Task: estimate the a collision-limit estimate on PBE0-D3(BJ) result for the gas-phase reaction SnMe(NMe2)3 → Sn(NMe2)3 + Me (remark: not checked against measurements).
Answer: log10 of an upper bound on the high-pressure rate constant in s⁻¹ (200 °C) -9.2, log10 of an upper bound on the high-pressure rate constant in s⁻¹ (300 °C) -4.4 and log10 of an upper bound on the high-pressure rate constant in s⁻¹ (400 °C) -1.0

Task: estimate the a collision-limit estimate on CCSD(T)//PBE0-D3(BJ) result for the gas-phase reaction B(OEt)3 → B(OEt)2 + OEt (remark: not checked against measurements).
Answer: log10 of an upper bound on the high-pressure rate constant in s⁻¹ (200 °C) -41.3, log10 of an upper bound on the high-pressure rate constant in s⁻¹ (300 °C) -30.3 and log10 of an upper bound on the high-pressure rate constant in s⁻¹ (400 °C) -22.6

Q: What does a collision-limit estimate on ωB97M(2)//PBE0-D3(BJ) give for the gas-phase reaction SnCl2(NMe3) → SnCl2 + NMe3 (remark: not checked against measurements)?
A: The log10 of an upper bound on the high-pressure rate constant in s⁻¹ (200 °C) is 5.8, the log10 of an upper bound on the high-pressure rate constant in s⁻¹ (300 °C) is 7.9 and the log10 of an upper bound on the high-pressure rate constant in s⁻¹ (400 °C) is 9.5.

Q: What does a collision-limit estimate on r²SCAN-D4//PBE0-D3(BJ) give for the gas-phase reaction Rh(OAc)3 → Rh(OAc)2 + OAc (remark: not checked against measurements; the program warned about an electronic state)?
A: The log10 of an upper bound on the high-pressure rate constant in s⁻¹ (200 °C) is -12.9, the log10 of an upper bound on the high-pressure rate constant in s⁻¹ (300 °C) is -7.2 and the log10 of an upper bound on the high-pressure rate constant in s⁻¹ (400 °C) is -3.1.

Task: estimate the a collision-limit estimate on PBE0-D3(BJ) result for the gas-phase reaction Zr(NHiPr)(NMe2)3 → Zr(NMe2)3 + NHiPr (remark: not checked against measurements).
Answer: log10 of an upper bound on the high-pressure rate constant in s⁻¹ (200 °C) -22.0, log10 of an upper bound on the high-pressure rate constant in s⁻¹ (300 °C) -14.7 and log10 of an upper bound on the high-pressure rate constant in s⁻¹ (400 °C) -9.5

Task: estimate the a collision-limit estimate on PBE0-D3(BJ) result for the gas-phase reaction BiMe2(SiMe3) → BiMe2 + SiMe3 (remark: not checked against measurements).
Answer: log10 of an upper bound on the high-pressure rate constant in s⁻¹ (200 °C) -5.9, log10 of an upper bound on the high-pressure rate constant in s⁻¹ (300 °C) -1.6 and log10 of an upper bound on the high-pressure rate constant in s⁻¹ (400 °C) 1.4

Task: estimate the a collision-limit estimate on r²SCAN-D4//PBE0-D3(BJ) result for the gas-phase reaction SeMe(SiH3) → SeMe + SiH3 (remark: not checked against measurements).
Answer: log10 of an upper bound on the high-pressure rate constant in s⁻¹ (200 °C) -14.8, log10 of an upper bound on the high-pressure rate constant in s⁻¹ (300 °C) -9.2 and log10 of an upper bound on the high-pressure rate constant in s⁻¹ (400 °C) -5.2

Q: What does a collision-limit estimate on ωB97M(2)//PBE0-D3(BJ) give for the gas-phase reaction ZrHCl3 → ZrCl3 + H (remark: not checked against measurements)?
A: The log10 of an upper bound on the high-pressure rate constant in s⁻¹ (200 °C) is -15.1, the log10 of an upper bound on the high-pressure rate constant in s⁻¹ (300 °C) is -9.6 and the log10 of an upper bound on the high-pressure rate constant in s⁻¹ (400 °C) is -5.8.

Q: What does a collision-limit estimate on ωB97M-V//PBE0-D3(BJ) give for the gas-phase reaction Li(NH2) → Li + NH2 (remark: not checked against measurements)?
A: The log10 of an upper bound on the high-pressure rate constant in s⁻¹ (200 °C) is -18.2, the log10 of an upper bound on the high-pressure rate constant in s⁻¹ (300 °C) is -12.3 and the log10 of an upper bound on the high-pressure rate constant in s⁻¹ (400 °C) is -8.1.

Q: What does a collision-limit estimate on ωB97M(2)//PBE0-D3(BJ) give for the gas-phase reaction ZrCl3(dmae) → ZrCl3 + dmae (dmae: 2-dimethylaminoethoxo) (remark: not checked against measurements)?
A: The log10 of an upper bound on the high-pressure rate constant in s⁻¹ (200 °C) is -40.5, the log10 of an upper bound on the high-pressure rate constant in s⁻¹ (300 °C) is -29.9 and the log10 of an upper bound on the high-pressure rate constant in s⁻¹ (400 °C) is -22.4.

Q: What does a collision-limit estimate on r²SCAN-D4//PBE0-D3(BJ) give for the gas-phase reaction BiMe2(iPr) → BiMe2 + iPr (remark: not checked against measurements)?
A: The log10 of an upper bound on the high-pressure rate constant in s⁻¹ (200 °C) is 1.4, the log10 of an upper bound on the high-pressure rate constant in s⁻¹ (300 °C) is 4.5 and the log10 of an upper bound on the high-pressure rate constant in s⁻¹ (400 °C) is 6.8.

Q: What does a collision-limit estimate on ωB97M-V//PBE0-D3(BJ) give for the gas-phase reaction Ir(thd)(chd) → Ir(chd) + thd (chd: 1,3-cyclohexadiene, thd: 2,2,6,6-tetramethyl-3,5-heptanedionato) (remark: not checked against measurements)?
A: The log10 of an upper bound on the high-pressure rate constant in s⁻¹ (200 °C) is -34.3, the log10 of an upper bound on the high-pressure rate constant in s⁻¹ (300 °C) is -24.4 and the log10 of an upper bound on the high-pressure rate constant in s⁻¹ (400 °C) is -17.5.

Task: estimate the a collision-limit estimate on r²SCAN-D4//PBE0-D3(BJ) result for the gas-phase reaction FeCl3 → FeCl2 + Cl (remark: not checked against measurements).
Answer: log10 of an upper bound on the high-pressure rate constant in s⁻¹ (200 °C) -15.7, log10 of an upper bound on the high-pressure rate constant in s⁻¹ (300 °C) -10.2 and log10 of an upper bound on the high-pressure rate constant in s⁻¹ (400 °C) -6.3

Q: What does a collision-limit estimate on ωB97M(2)//PBE0-D3(BJ) give for the gas-phase reaction [GaMe2Cl]2 → 2 GaMe2Cl (remark: not checked against measurements)?
A: The log10 of an upper bound on the high-pressure rate constant in s⁻¹ (200 °C) is 6.9, the log10 of an upper bound on the high-pressure rate constant in s⁻¹ (300 °C) is 8.9 and the log10 of an upper bound on the high-pressure rate constant in s⁻¹ (400 °C) is 10.3.

Q: What does a collision-limit estimate on PBE0-D3(BJ) give for the gas-phase reaction RuCpI(CO)2 → RuCp(CO)2 + I (remark: not checked against measurements)?
A: The log10 of an upper bound on the high-pressure rate constant in s⁻¹ (200 °C) is -9.3, the log10 of an upper bound on the high-pressure rate constant in s⁻¹ (300 °C) is -4.7 and the log10 of an upper bound on the high-pressure rate constant in s⁻¹ (400 °C) is -1.5.

Q: What does a collision-limit estimate on CCSD(T)//PBE0-D3(BJ) give for the gas-phase reaction Si(GeH3)Cl3 → SiCl3 + GeH3 (remark: not checked against measurements)?
A: The log10 of an upper bound on the high-pressure rate constant in s⁻¹ (200 °C) is -15.9, the log10 of an upper bound on the high-pressure rate constant in s⁻¹ (300 °C) is -9.9 and the log10 of an upper bound on the high-pressure rate constant in s⁻¹ (400 °C) is -5.7.

Q: What does a collision-limit estimate on r²SCAN-D4//PBE0-D3(BJ) give for the gas-phase reaction CoCl2(NH2Me) → CoCl2 + MeNH2 (remark: not checked against measurements)?
A: The log10 of an upper bound on the high-pressure rate constant in s⁻¹ (200 °C) is 3.6, the log10 of an upper bound on the high-pressure rate constant in s⁻¹ (300 °C) is 5.9 and the log10 of an upper bound on the high-pressure rate constant in s⁻¹ (400 °C) is 7.5.

Task: estimate the a collision-limit estimate on CCSD(T)//PBE0-D3(BJ) result for the gas-phase reaction [Al(vinyl)3]2 → 2 Al(vinyl)3 (remark: not checked against measurements).
Answer: log10 of an upper bound on the high-pressure rate constant in s⁻¹ (200 °C) 7.8, log10 of an upper bound on the high-pressure rate constant in s⁻¹ (300 °C) 9.6 and log10 of an upper bound on the high-pressure rate constant in s⁻¹ (400 °C) 10.9

Task: estimate the a collision-limit estimate on PBE0-D3(BJ) result for the gas-phase reaction Mg(NiPr2)2 → Mg(NiPr2) + NiPr2 (remark: not checked against measurements).
Answer: log10 of an upper bound on the high-pressure rate constant in s⁻¹ (200 °C) -11.7, log10 of an upper bound on the high-pressure rate constant in s⁻¹ (300 °C) -6.0 and log10 of an upper bound on the high-pressure rate constant in s⁻¹ (400 °C) -2.1

Q: What does a collision-limit estimate on PBE0-D3(BJ) give for the gas-phase reaction HfF4(SMe2) → HfF4 + Me2S (remark: not checked against measurements)?
A: The log10 of an upper bound on the high-pressure rate constant in s⁻¹ (200 °C) is 9.5, the log10 of an upper bound on the high-pressure rate constant in s⁻¹ (300 °C) is 10.9 and the log10 of an upper bound on the high-pressure rate constant in s⁻¹ (400 °C) is 11.8.

Q: What does a collision-limit estimate on ωB97M(2)//PBE0-D3(BJ) give for the gas-phase reaction SrBr2 → SrBr + Br (remark: not checked against measurements)?
A: The log10 of an upper bound on the high-pressure rate constant in s⁻¹ (200 °C) is -29.5, the log10 of an upper bound on the high-pressure rate constant in s⁻¹ (300 °C) is -21.7 and the log10 of an upper bound on the high-pressure rate constant in s⁻¹ (400 °C) is -16.1.

Task: estimate the a collision-limit estimate on PBE0-D3(BJ) result for the gas-phase reaction SnH2(AsH3) → SnH2 + AsH3 (remark: not checked against measurements).
Answer: log10 of an upper bound on the high-pressure rate constant in s⁻¹ (200 °C) 9.4, log10 of an upper bound on the high-pressure rate constant in s⁻¹ (300 °C) 10.5 and log10 of an upper bound on the high-pressure rate constant in s⁻¹ (400 °C) 11.3

Task: estimate the a collision-limit estimate on ωB97M(2)//PBE0-D3(BJ) result for the gas-phase reaction HfEtCl3 → HfCl3 + Et (remark: not checked against measurements).
Answer: log10 of an upper bound on the high-pressure rate constant in s⁻¹ (200 °C) -14.9, log10 of an upper bound on the high-pressure rate constant in s⁻¹ (300 °C) -9.0 and log10 of an upper bound on the high-pressure rate constant in s⁻¹ (400 °C) -4.9

Q: What does a collision-limit estimate on PBE0-D3(BJ) give for the gas-phase reaction ZnCl2(PH3) → ZnCl2 + PH3 (remark: not checked against measurements)?
A: The log10 of an upper bound on the high-pressure rate constant in s⁻¹ (200 °C) is 10.6, the log10 of an upper bound on the high-pressure rate constant in s⁻¹ (300 °C) is 11.4 and the log10 of an upper bound on the high-pressure rate constant in s⁻¹ (400 °C) is 12.0.

Task: estimate the a collision-limit estimate on r²SCAN-D4//PBE0-D3(BJ) result for the gas-phase reaction AuMe3(C2H4) → AuMe3 + C2H4 (remark: not checked against measurements).
Answer: log10 of an upper bound on the high-pressure rate constant in s⁻¹ (200 °C) 10.3, log10 of an upper bound on the high-pressure rate constant in s⁻¹ (300 °C) 11.8 and log10 of an upper bound on the high-pressure rate constant in s⁻¹ (400 °C) 12.8

Q: What does a collision-limit estimate on CCSD(T)//PBE0-D3(BJ) give for the gas-phase reaction ZnCl(OSiH3) → Zn(OSiH3) + Cl (remark: not checked against measurements)?
A: The log10 of an upper bound on the high-pressure rate constant in s⁻¹ (200 °C) is -31.3, the log10 of an upper bound on the high-pressure rate constant in s⁻¹ (300 °C) is -22.9 and the log10 of an upper bound on the high-pressure rate constant in s⁻¹ (400 °C) is -17.0.

Task: estimate the a collision-limit estimate on CCSD(T)//PBE0-D3(BJ) result for the gas-phase reaction BiEtCl2 → BiCl2 + Et (remark: not checked against measurements).
Answer: log10 of an upper bound on the high-pressure rate constant in s⁻¹ (200 °C) -3.0, log10 of an upper bound on the high-pressure rate constant in s⁻¹ (300 °C) 0.9 and log10 of an upper bound on the high-pressure rate constant in s⁻¹ (400 °C) 3.7

Q: What does a collision-limit estimate on ωB97M-V//PBE0-D3(BJ) give for the gas-phase reaction GaH2Et → GaHEt + H (remark: not checked against measurements)?
A: The log10 of an upper bound on the high-pressure rate constant in s⁻¹ (200 °C) is -20.4, the log10 of an upper bound on the high-pressure rate constant in s⁻¹ (300 °C) is -13.9 and the log10 of an upper bound on the high-pressure rate constant in s⁻¹ (400 °C) is -9.3.

Task: estimate the a collision-limit estimate on PBE0-D3(BJ) result for the gas-phase reaction ZrCl3Br → ZrCl2Br + Cl (remark: not checked against measurements).
Answer: log10 of an upper bound on the high-pressure rate constant in s⁻¹ (200 °C) -34.9, log10 of an upper bound on the high-pressure rate constant in s⁻¹ (300 °C) -25.8 and log10 of an upper bound on the high-pressure rate constant in s⁻¹ (400 °C) -19.5

Task: estimate the a collision-limit estimate on ωB97M(2)//PBE0-D3(BJ) result for the gas-phase reaction AlH3(NH2Me) → AlH3 + MeNH2 (remark: not checked against measurements).
Answer: log10 of an upper bound on the high-pressure rate constant in s⁻¹ (200 °C) 3.2, log10 of an upper bound on the high-pressure rate constant in s⁻¹ (300 °C) 5.6 and log10 of an upper bound on the high-pressure rate constant in s⁻¹ (400 °C) 7.3

Task: estimate the a collision-limit estimate on r²SCAN-D4//PBE0-D3(BJ) result for the gas-phase reaction GeH3(NEtMe) → GeH2(NEtMe) + H (remark: not checked against measurements).
Answer: log10 of an upper bound on the high-pressure rate constant in s⁻¹ (200 °C) -17.8, log10 of an upper bound on the high-pressure rate constant in s⁻¹ (300 °C) -11.7 and log10 of an upper bound on the high-pressure rate constant in s⁻¹ (400 °C) -7.5

Q: What does a collision-limit estimate on r²SCAN-D4//PBE0-D3(BJ) give for the gas-phase reaction [ZnCl(NMe2)]2 → 2 ZnCl(NMe2) (remark: not checked against measurements)?
A: The log10 of an upper bound on the high-pressure rate constant in s⁻¹ (200 °C) is 0.7, the log10 of an upper bound on the high-pressure rate constant in s⁻¹ (300 °C) is 4.0 and the log10 of an upper bound on the high-pressure rate constant in s⁻¹ (400 °C) is 6.2.